First-principles data

| Formula | Theory | Remark | Result |
|---|---|---|---|
| the reaction CH2C(C)CH2* → CH2C(C)CH* + H* on Ru(10-11) | harmonic transition-state theory on r2SCAN+rVV10//rev-vdW-DF2 | the same calculation in rev-vdW-DF2 missed its lab check on barriers | log10 k_f(200 °C) in s⁻¹ 8.4; log10 k_f(300 °C) in s⁻¹ 9.2; log10 k_f(400 °C) in s⁻¹ 9.8; log10 of the reverse rate constant in s⁻¹ at 300 °C, per site at unit coverages 6.3 |
| the reaction CH2CHC(O)CHCHCCH* + O* → CHCHC(O)CHCHCCH* + OH* on Mo(110) | harmonic transition-state theory on rev-vdW-DF2 | this method missed its lab check on barriers | log10 of the forward rate constant in s⁻¹ at 200 °C, per site at unit coverages -1.5; log10 of the forward rate constant in s⁻¹ at 300 °C, per site at unit coverages 1.0; log10 of the forward rate constant in s⁻¹ at 400 °C, per site at unit coverages 2.7; log10 of the reverse rate constant in s⁻¹ at 300 °C, per site at unit coverages 5.4 |